Calculations on Mg5Cu (P4/mmm, No. 123) with r2SCAN yield an ε_2 at 0.5 eV excluding the intraband (Drude) term of 109, an ε_2 at 0.75 eV excluding the intraband (Drude) term of 93, an ε_2 at 1 eV excluding the intraband (Drude) term of 44, an ε_2 at 1.25 eV excluding the intraband (Drude) term of 34, an ε_2 at 1.5 eV excluding the intraband (Drude) term of 23 and an ε_2 at 2 eV excluding the intraband (Drude) term of 10.
Calculations on La2NiRhO6 (P21/c, No. 14) with r2SCAN+U yield a hole mass 11° off the bc-plane normal of 12 m_0, an effective mass of holes in the b direction of 21 m_0 and a m_h at 11° to [001] of 36 m_0.